First-principles data

According to PBE, the (0 1 0) facet of GeSi2N4 (P21/m) (7.4-Å-thick slab) (remark: doubtful: it includes the strain energy of another functional's geometry) has a surface energy of 2.40 J/m2.
According to PBE, the (110) surface of Ta2NbC3 (I4/mmm) (8.9 Å film) (remark: doubtful: it includes the strain energy of another functional's geometry) has a surface energy of 1.51 J/m2.
At the r2SCAN level, the (1 0 1) facet of SrRh2Ge2 (I4/mmm) (7.9-Å-thick slab) (remark: doubtful: it includes the strain energy of another functional's geometry) shows a surface energy of 1.32 J/m2.
At the PBEsol level, the (110) surface of zinc-blende CdSe (F-43m) (6.4 Å film) shows a surface energy of 0.37 J/m2.
At the revPBE+D3(BJ) level, the (0 0 1) facet of Au (Fm-3m) (12.4-Å-thick slab) shows a surface energy of 1.96 J/m2. As measured, Au (Fm-3m) has a mean surface energy of 1.39 J/m² (polycrystal).
According to PET-OMAD-S (machine-learned potential), the (001) surface of PtPdTe4 (P21/c) (6.6 Å film) has a surface energy of 0.30 J/m2.
According to PET-MAD-S 1.6 (machine-learned potential), the (010) surface of SnPbSTe (Cm) (4.4 Å film) has a surface energy of 0.17 J/m2.
According to LDA, the (100) surface of Pt2GeSi (Pmn21) (7.3 Å film) (remark: doubtful: it includes the strain energy of another functional's geometry) has a surface energy of 1.77 J/m2.
According to PET-OMAD-S (machine-learned potential), the (1 1 0) facet of LiI (Fm-3m) (17.0-Å-thick slab) has a surface energy of 0.22 J/m2.
According to optB86b-vdW, the (1 1 0) facet of alpha-LiBi (7.1-Å-thick slab) (remark: doubtful: it includes the strain energy of another functional's geometry) has a surface energy of 0.55 J/m2.
At the PBEsol level, the (1 1 0) facet of zinc-blende HfC (8.8-Å-thick slab) shows a surface energy of 2.14 J/m2. As measured, HfC (phase not stated) has a mean surface energy of 1.825 J/m² (1773 K, multiphase equilibrium).
At the r²SCAN+SOC level, the (0 0 1) facet of cuprostibite (Cu2Sb) (6.1-Å-thick slab) (remark: doubtful: it includes the strain energy of another functional's geometry) shows a surface energy of 0.50 J/m2.